First-principles data

## substitutional F on the O site in amorphous In-Zn-O (In:Zn = 1:5), mean across sites
HISS results
remark: a learned potential made the glass; not checked against measurements; some of its traps are shallow in r2SCAN, and may ionise in a larger cell
(+1/−1) defect level below the bottom of the conduction band: -0.75 eV

## a-In-Sn-O (In:Sn = 5:1) containing an H_i defect, mean value over samples
HSE06 (relaxed in HSE06) results
remark: a learned potential made the glass; not checked against measurements; the RPA puts such levels lower in energy; some of its traps are shallow in r2SCAN, and may ionise in a larger cell
E$_C$ − ε(+1/-1) with each charge state at its lowest-energy site: -1.06 eV

## a-In-Zn-O (In:Zn = 5:1) containing an O_i defect, site hosting a peroxide anion at net defect charge 0, cation–O distances 1.95 Å (Zn) and 2.36 Å (In) for one atom, 2.12 Å (Zn) and 2.15 Å (In) for the other
HISS results
remark: a learned potential made the glass; not checked against measurements, and a related check on crystals missed; a single hole may be bound too weakly; one site in one model; includes a lasting rearrangement of the glass
(0/−1) defect level below the bottom of the conduction band: 0.02 eV

## Pb2ZrTiO6 (R3m), Ru on Ti's site
HSE06 results
remark: less sure for a partly filled d or f shell; a charge may not be stable; the carriers may be the host's own; the host's gap is unsure
(−2/−4) defect level below the bottom of the conduction band: 0.04 eV

## a-In-Sn-O (In:Sn = 9:1) containing an H_i defect, realization no. 2 of the 153-atom cell
HSE06 results
remark: a learned potential made the glass; not checked against measurements; the RPA puts such levels lower in energy; the trap may ionise in a larger cell
E$_C$ − ε(+1/-1) with each charge state at its lowest-energy site: -1.12 eV

## an O vacancy in amorphous SnO2, mean over sites
HISS results
remark: a learned potential made the glass; not checked against measurements; some of its traps are shallow in r2SCAN, and may ionise in a larger cell; at some sites another trap is over 1 eV lower
(+2/0) defect level below the bottom of the conduction band: -0.48 eV
E$_c$ − E(+2/0), both charge states taken after any downhill hop: -0.57 eV
ε(+2/0) below the CBM, with both charge states at the same site: -0.12 eV

## a-In-Ga-O (In:Ga = 1:5) containing an O_i defect, where, in charge state 0, a peroxide bond joins an O lying 1.97 and 2.01 Å from two Ga atoms to an O lying 1.95 Å from Ga and 2.23 Å from In
HSE06 results
remark: a learned potential made the glass; not checked against measurements, and a related check on crystals missed; the RPA puts such levels lower in energy; one site in one model
(0/−2) defect level below the bottom of the conduction band: 1.18 eV

## oxygen vacancy in amorphous indium–tungsten oxide (In:W atomic ratio 5:1), average of 5 O sites with 3 nearest-neighbor In
HSE06 results
remark: a learned potential made the glass; not checked against measurements; the RPA puts such levels lower in energy; single trapped electrons weren't searched, and may be lower in hybrids; leaves out sites that trap nothing; at some sites another trap is over 1 eV lower
E$_c$ − E(+2/0), both charge states taken after any downhill hop: 0.07 eV
ε(+2/0) below the CBM, with both charge states at the same site: 0.60 eV

## Cl on O's site in amorphous In-Ga-Zn oxide (In:Ga:Zn = 3:2:1), at an O site originally bonded to Ga at 1.88 Å, Ga at 1.89 Å, In at 2.25 Å, In at 2.29 Å
r2SCAN results
remark: a learned potential made the glass; not checked against measurements; one site in one model; one of its charges may have a lower form; includes a lasting rearrangement of the glass
(+1/−1) defect level below the bottom of the conduction band: -0.74 eV

## a-In-Ga-O (In:Ga = 3:1) containing an O_i defect, site hosting a peroxide anion at net defect charge 0, cation–O distances 2.07 Å (Ga), 2.25 and 2.61 Å (both In) for one atom, 2.05 and 2.19 Å (both In) for the other
r2SCAN results
remark: a learned potential made the glass; not checked against measurements, and a related check on crystals missed; a single hole may be bound too weakly; one site in one model; includes a lasting rearrangement of the glass; a lower form of another sort isn't counted
(−1/−2) defect level below the bottom of the conduction band: 0.80 eV
(−1/−2) defect level above the top of the valence band: 0.46 eV

## missing oxygen atom in amorphous In-Ga-Zn oxide with In, Ga and Zn in the atomic ratio 10:1:1, mean across sites
HISS results
remark: a learned potential made the glass; not checked against measurements; leaves out sites that trap nothing, so probably too deep for the whole film; some of its traps are shallow in r2SCAN, and may ionise in a larger cell
(+2/0) defect level below the bottom of the conduction band: -0.33 eV

## substitutional N on the O site in amorphous Ga-Zn-O (Ga:Zn = 5:1), at an O site with original Ga–O bond lengths of 1.84, 1.88 and 1.90 Å
HSE06 results
remark: a learned potential made the glass; not checked against measurements, and a related check on crystals missed; the RPA puts such levels lower in energy; one site in one model
(+1/−1) defect level below the bottom of the conduction band: 1.69 eV

## Cl on O's site in amorphous InGaZnO4, at an O site originally bonded to Zn at 1.91 Å, In at 2.16 Å, In at 2.16 Å, In at 2.29 Å
HSE06 results
remark: a learned potential made the glass; not checked against measurements; one site in one model; one of its charges may have a lower form
(+1/−1) defect level below the bottom of the conduction band: -1.01 eV

## tetragonal lead titanium oxide, Zr-for-Pb substitution
HSE06 results
remark: less sure for a partly filled d or f shell; the host's gap is unsure
(+2/+1) defect level below the bottom of the conduction band: 0.39 eV

## molybdenite (molybdenum(IV) sulfide) (P6$_3$/mmc, #194), Ce-for-Mo substitution
DD-RSH-CAM results
remark: less sure for a partly filled d or f shell; not checked against measurements
(−1/−2) defect level below the bottom of the conduction band: 0.68 eV

## ordered Ge$_{0.25}$Si$_{0.75}$ (P$\bar{4}$m2, #115), Rh-for-Ge substitution, alloy with ordered site occupancies
DD-RSH-CAM results
remark: less sure for a partly filled d or f shell; this method missed its lab check
(0/−1) defect level below the bottom of the conduction band: 0.17 eV

## a-In-W-O (In:W = 14:1) containing an H_i defect, mean across sites
HSE06 results
remark: a learned potential made the glass; not checked against measurements; the RPA puts such levels lower in energy; single trapped electrons weren't searched, and may be lower in hybrids; some of its traps are shallow in r2SCAN, and may ionise in a larger cell
(+1/−1) defect level below the bottom of the conduction band: -0.83 eV
E$_c$ − E(+1/-1), both charge states taken after any downhill hop: -0.84 eV

## Cl_O in amorphous In-Ga-Zn-O (In:Ga:Zn = 5:1:6), original O-site coordination: 1 Ga + 3 Zn at 1.87, 2.02, 2.10 and 2.14 Å, respectively
r2SCAN results
remark: a learned potential made the glass; not checked against measurements; one site in one model; one of its charges may have a lower form; may include the glass's own relaxation; includes a lasting rearrangement of the glass; in a larger cell the conduction band may take its electrons
(+1/−1) defect level below the bottom of the conduction band: -1.21 eV

## a-In-Ti-O (In:Ti = 5:1) containing an H_i defect, mean across sites
HSE06 (relaxed in HSE06) results
remark: a learned potential made the glass; not checked against measurements; the RPA puts such levels lower in energy; single trapped electrons weren't searched, and may be lower in hybrids
conduction band minimum minus the (+1/-1) transition level (hydride centers only at charge -1): -0.88 eV

## a-In-Si-O (In:Si = 5:1) containing an H_i defect, mean across sites
HSE06 (relaxed in HSE06) results
remark: a learned potential made the glass; not checked against measurements; the RPA puts such levels lower in energy; some of its traps are shallow in r2SCAN, and may ionise in a larger cell
(+1/−1) defect level below the bottom of the conduction band: -0.68 eV
E$_c$ − E(+1/-1), both charge states taken after any downhill hop: -0.75 eV

## substitutional N on the O site in amorphous Ga-Zn-O (Ga:Zn = 2:1), mean across sites
HSE06 (relaxed in HSE06) results
remark: a learned potential made the glass; not checked against measurements, and a related check on crystals missed; the RPA puts such levels lower in energy
(+1/−1) defect level below the bottom of the conduction band: 1.45 eV

## interstitial O in amorphous In-Ga-Zn oxide (In:Ga:Zn = 2:3:1), at a site where it rests at charge 0 as a peroxide ion, with O bonded to In at 2.11 Å, In at 2.17 Å, and O bonded to In at 2.12 Å, In at 2.12 Å
HSE06 results
remark: a learned potential made the glass; not checked against measurements, and a related check on crystals missed; a single hole may be bound too weakly; one site in one model; includes a lasting rearrangement of the glass; a lower form of another sort isn't counted
(−1/−2) defect level below the bottom of the conduction band: 1.63 eV
(−1/−2) defect level above the top of the valence band: 0.87 eV

## monoclinic As2Se3 (P21/c), Al on As's site, on the 4e site with 3 Se neighbours at a mean 2.42 Å
HSE06 results
remark: a charge may not be stable; a lower state may be missing
(0/−2) defect level below the bottom of the conduction band: 0.16 eV

## F on O's site in amorphous In2O3, at an O site originally bonded to In at 2.10 Å, In at 2.18 Å, In at 2.21 Å, In at 2.22 Å
DD-PBE0 results
remark: a learned potential made the glass; not checked against measurements; one site in one model; one of its charges may have a lower form; includes a lasting rearrangement of the glass
(+1/−1) defect level below the bottom of the conduction band: -0.90 eV